DFT results

monoclinic ordered PtS0.5Se0.75Te0.75 (Pm), neutral selenium on the tellurium site (Se_Te) (site 3 of 3), 24 atoms/cell by DFT-PBEsol -> DOS near EF (about ±0.4 eV) 0.299 states/eV per atom
tetragonal PdMgSrSi2 (I-4m2), neutral palladium on the magnesium site (Pd_Mg), 25 atoms/cell by DFT-HSE06 -> DOS near EF (about ±0.4 eV) 0.325 states/eV per atom
tetragonal Co3Ru3WTi (P-4m2), magnesium on the titanium site (Mg_Ti), sublattice concentration 1/4 by OFR2 -> DOS near EF (about ±0.4 eV) 1.155 states/eV per atom
monoclinic Al8CoTi3 (P2/m) by r2SCAN+rVV10 -> DOS near EF (about ±0.4 eV) 0.451 states/eV per atom